Simulation summary

[r²SCAN+rVV10] AlN(0001), with three F for every four top Al atoms, etch step *AlF + *N + HF(g) + HF(g) → *AlF-F + *N-H + HF(g) (HF splitting its H-F bond over AlF and N, with a second HF as the proton's relay), at a site with one N that starts bonded to Al at 1.91, Al at 1.93, Al at 1.94 and Al at 1.95 Å, 1.00 nm² cell (remark: one edge is a state of the slab's back; other bonds change too; the polar slab has an unscreened field): highest occupied energy level of the slab relative to vacuum after the reaction step and removal of any gaseous product = -7.91 eV, vacuum-aligned lowest unoccupied level of the product slab, free of gaseous products = -4.51 eV
[HSE06] H_i in the interface region of Al2O3 on In-terminated InAs(001), 4.5 Å into the amorphous Al2O3 from interface 2, the lower cation-terminated (001) face of InAs against Al2O3, bonded to 1 O at charge +1, bonded to 2 Al at charge -1 (remark: one site in one model): total spin magnetic moment (q = +1) = 0.00 μ_B, shortest bond length of the H atom, to O, charge state +1 = 0.959 Å, partial charge of the hydrogen atom from intrinsic atomic orbitals, charge state +1 = 0.39 e